DFT results

| compound | space group | method | remark | E_f [eV per atom] | experimental value |
|---|---|---|---|---|---|
| Ti2InC (titanium indium carbide) | No. 194 | vdW-DF2 | - | -0.5 | - |
| CuSO4·5H2O | P-1 | DFT-HSE06 | - | -1.1 | formation enthalpy = -2279.6 kJ/mol for CuSO4(H2O)5, or -1.1251 eV/atom (chalcanthite, 298.15 K) |
| rock salt silver chloride | - | BLYP | - | -0.5 | formation enthalpy = -127.1 kJ/mol (chlorargyrite, 298.15 K) |
| Na2CdSnS4 (sodium cadmium tin sulfide) | No. 5 | DFT-PBEsol | - | -0.8 | - |
| K3NaSn3Se8 (potassium sodium tin selenide) | No. 125 | DFT (LDA) | - | -0.8 | - |
| BiPS4 (bismuth thiophosphate) | No. 73 | r²SCAN+D4 | - | -0.4 | - |
| spinel MnV2O4 | - | r²SCAN+D4 | - | -2.5 | - |
| Mo5Ge3 (molybdenum germanide) | No. 193 | AM05 | - | -0.1 | - |
| CsTi3Bi5 | P6/mmm | DFT (LDA) | - | -0.4 | - |
| NaCl-type strontium selenide | - | DFT-r2SCAN | - | -2.4 | formation enthalpy = -385.8 kJ/mol, or -1.999 eV/atom (298 K) |
| malayaite (CaSnSiO5) | - | r²SCAN0 | - | -2.8 | - |
| tetragonal Ru2Ge3 | - | OFR2 | - | -0.3 | - |
| CaC2-type potassium superoxide | - | DFT-HSE06 | - | -0.8 | formation enthalpy = -284.5 kJ/mol, or -0.9829 eV/atom (tetragonal, 298 K) |
| In4Se3 (tetraindium triselenide) | No. 58 | B3LYP | it relaxed far from the starting structure | -0.6 | - |
| double perovskite Ba2YbTaO6 | - | DFT-PBEsol | - | -3.1 | - |
| Re3B (rhenium boride) | No. 63 | revPBE | - | -0.2 | - |